{"compound": "Pb2AsI", "space_group": "R3m, #160", "method": "MVS", "density of states within about 0.4 eV of the Fermi level [states/eV per atom]": 0.064}
{"compound": "Mg2HgZn2Se5", "space_group": "R3m, #160", "system": "(11-20) facet, 4.1 Å film", "method": "HSE", "calculated band gap [eV]": 3.05}
{"compound": "Mg2RuIn", "space_group": "P63/mmc, #194", "system": "(0001) facet, 8.3 Å film", "method": "HSE", "density of states within about 0.2 eV of the Fermi level [states/eV per atom]": 0.467}
{"compound": "BaMgAsH", "space_group": "P3m1", "method": "SevenNet-0 (machine-learned potential)", "elastic constant C44 [GPa]": 20.49, "Poisson's ratio (Hill average)": 0.271, "longitudinal speed of sound in a polycrystal [km/s]": 3.750, "transverse speed of sound in a polycrystal [km/s]": 2.102, "elastic Debye temperature [K]": 244.5}
{"compound": "Ag2Al", "space_group": "P-62m, #189", "method": "DFT-LDA", "density of states within about 0.4 eV of the Fermi level [states/eV per atom]": 0.264}
{"compound": "Pb3HfZr2O9", "space_group": "P3m1, #156", "system": "Sr_Pb defect (site 3 of 3), 1 in 9", "method": "WC", "calculated widest gap near the Fermi level [eV]": 3.220, "calculated gap between filled and empty levels [eV]": 3.220}
{"compound": "CdRhF6", "space_group": "R-3", "system": "neutral Rh interstitial, 32-atom cell", "method": "r²SCAN", "largest shift of a host atom [Å]": 1.464}
{"compound": "Ni8SnAs2", "space_group": "P-1, #2", "method": "GGA-PBEsol", "elastic Debye temperature [K]": 329.2}
{"compound": "La8Al2Ge", "space_group": "C2/m, #12", "method": "GGA-PBEsol", "elastic Debye temperature [K]": 148.6}
{"compound": "W3Mo5", "space_group": "Pmm2, #25", "system": "Cr_Mo defect (site 4 of 5), 5% Cr", "method": "HSE", "density of states within about 0.4 eV of the Fermi level [states/eV per atom]": 0.397}
{"compound": "In4Al3AsSb6", "space_group": "P1, #1", "system": "As_In⁰ defect (site 3 of 4), 28-atom cell", "method": "r²SCAN", "mean outward shift of the defect site's first shell of neighbours [Å]": 0.000, "largest shift of a host atom [Å]": 0.104}
{"compound": "TiCoPtAl", "space_group": "R3m, #160", "method": "PBEsol+DMFT", "largest lasting moment of a d shell in the paramagnet [μB]": 1.156, "largest instantaneous moment of a d shell [μB]": 1.621}
{"compound": "Se (selenium)", "space_group": "Pm-3m, #221", "system": "I_Se defect, 1 in 32", "method": "SCAN", "remark": "doubtful: it includes the strain energy of another functional's geometry", "substitution energy [eV]": 0.46}
{"compound": "PdAg2GaF6", "space_group": "P-1", "system": "(110) surface, 12.9 Å film", "method": "r²SCAN+SOC", "remark": "doubtful: it includes the strain energy of another functional's geometry", "surface energy [J/m2]": 0.46}
{"compound": "MgZn6O7", "space_group": "R3, #146", "system": "H_i⁰ defect, 28-atom cell, from the pure elements", "method": "GGA-PBEsol", "formation energy [eV]": 1.13}
{"compound": "V2MoB4", "space_group": "Immm, #71", "system": "(100) facet, 7.5 Å film", "method": "OFR2", "density of states within about 0.2 eV of the Fermi level [states/eV per atom]": 0.489}